Within HSE06, AlSiCN [Pmn21] (temperature: 300, grain: 20) is found to have a phonon thermal conductivity along c at 300 K from Boltzmann transport calculations with the HSE06 hybrid functional of 241.73 W/m·K.
Cu1 K1 Te2 Zn1 [I4̄m2] was studied in r²SCAN+rVV10, where its net magnetization equals 0.00 μB per atom.
Sr2La2O5 [C2/m] was studied in r²SCAN, where its bulk elastic modulus equals 85 GPa.
La3InTe6 [Cmc21] was studied in r²SCAN+rVV10, where its DOS effective mass of electrons mde equals 1.17 mₑ, its hole density-of-states effective mass equals 1.00 mₑ, its smallest splitting between the lowest and next conduction bands near the conduction band minimum equals 0.08 eV, its minimum directional electron effective mass equals 0.40 mₑ, its electron effective mass in the heaviest direction equals 1.19 mₑ and its splitting between the spin-up and spin-down conduction band minima equals 0.00 eV.
Cu5 Ge1 [P6̄2m] was studied in r²SCAN, where its width of the hyperbolic energy window equals 0.00 eV, its CIE 1976 a,b chroma equals 14, its lightness index L* equals 85, its CIE a* equals 4, its color coordinate b* equals 14 and its minimum principal-axis plasma energy ħω_p,min equals 6.79 eV.
Within r²SCAN with the coupling to phonons, C1 N3 Ti4 [R3̄m] is found to have a Sommerfeld constant from r2SCAN with any spin-orbit coupling correction included of 10.51 mJ/(mol K²).
Within r²SCAN+U, MnSO4 [Cmcm] is found to have a bulk elastic modulus of 68 GPa.
Within Boltzmann equation in r²SCAN, In1 O5 V2 [Cmcm] (remark: without scattering by electrons or spins; metallic, and in good metals electrons carry most of the heat; the lattice part leaves out scattering by electrons, so may be too high) is found to have a r2SCAN anisotropy ratio (max/min) of the lattice thermal conductivity κL at 300 K of 1.42, a lowest directional κL at 300 K (r2SCAN) of 3.74 W/m·K and an average lattice thermal conductivity at 300 K from the Boltzmann transport equation with r2SCAN of 4.48 W/m·K.